Calculated properties

Within DFT (PBEsol), ZnAgCuSiS4 [I-4] is found to have a formation energy referenced to the I-4 phases of Cu2ZnSiS4 and Ag2ZnSiS4 of -0.479 meV per atom.